DFT results

HSE06 predicts that O on N's site next to Zr on Al's site in wurtzite AlN in P63mc (charge 0, spin 1, about Cs symmetry, nucleus: Al with 4 N at 1.85 to 1.90 Å, 3.33 Å from the atom with the most spin) (remark: the ground state is unsure; the isotropic part lacks core polarization) has a ²⁷Al isotropic hyperfine coupling constant of 4.95 MHz and a ²⁷Al dipolar hyperfine coupling b (A∥ = a_iso + 2b) of 0.35 MHz. PBEsol on HSE06 geometries gives the Se_O defect in alpha-Al2O3 in R-3c, No. 167 (charge +1, spin 1/2, about C2 symmetry, nucleus: Al with 5 O at 1.75 to 2.11 Å and 1 Se at 2.18 Å, 2.18 Å from the atom with the most spin, mean of 2 alike) (remark: this charge is never the stable one; the isotropic part lacks core polarization) a ²⁷Al isotropic hyperfine coupling constant of -12.3 MHz and a ²⁷Al dipolar hyperfine coupling b (A∥ = a_iso + 2b) of 0.18 MHz. r2SCAN on HSE06 geometries predicts that a B_Si-Al_Si pair in sinoite (Si2N2O) (charge +1, spin 3/2, about C1 symmetry, nucleus: Al with 1 O at 1.67 Å and 3 N at 1.79 to 1.90 Å, part of the defect, 1.89 Å from the atom with the most spin) (remark: the isotropic part lacks core polarization) has a ²⁷Al isotropic hyperfine coupling constant of -16.7 MHz and a ²⁷Al dipolar hyperfine coupling b (A∥ = a_iso + 2b) of 0.21 MHz.